With HSE06, we obtain for D019 MoIr₃ (under uniaxial strain of +3% in the [11̄00] direction) a calculated Eg of 0.00 eV.

With HSE06, we obtain for monoclinic Sr₂LuBiO₆ in #12 ((010)-plane biaxial strain: +1.6%, cell clamped out of plane) a calculated Eg of 3.43 eV.

Calculations on triclinic Co₉AgCu₂ in #2 (biaxially strained by -1.5% in the (001) plane) with HSE06 yield a calculated Eg of 0.00 eV.

Calculations on orthorhombic V₂Se₅ in #59 with r²SCAN+D3(BJ) yield a calculated Eg of 0.34 eV.

Calculations on trigonal MgCu₅S₅Se in #156 (biaxially strained by -0.75% in the (0001) plane) with PBEsol yield a calculated Eg of 0.00 eV.

With HSE12s+SOC, we obtain for orthorhombic BaAuZn in #63 a calculated Eg of 0.00 eV.

Calculations on CrIn12 in Im-3 with PBEsol+SOC (remark: not the ground state) yield a calculated Eg of 0.00 eV.

Measurements on unstrained SiSe2 (phase not stated) find a band gap of 2.4 eV. With HSE06@PBE, we obtain for orthorhombic SiSe₂ (biaxially strained by +3% in the (001) plane) a calculated Eg of 2.80 eV.

With TPSS, we obtain for orthorhombic Fe₃Co₄Ni₅ in #25 a calculated Eg of 0.00 eV.

With HSE06, we obtain for tetragonal Na₂MgH₄ in #139 a calculated Eg of 4.52 eV.

Calculations on rhombohedral Ba₆Cu₅O₁₅ in #155 with TASK yield a calculated Eg of 0.00 eV.

Calculations on tetragonal SrMoCO₂ in #123 with SOGGA yield a calculated Eg of 0.00 eV.